With r²SCAN + dilute-defect thermodynamics, we obtain for Al3Sc (space group Pm-3m) (0.2 at.% excess Al) (remark: this method missed its lab check on diffusion in compounds; a lower path may exist) an Ea,eff(V_Sc, 300 °C), formation plus migration of 3.86 eV and an effective Ea of diffusion by the divacancy mechanism at 300 °C, sum of formation and migration energies of 3.59 eV.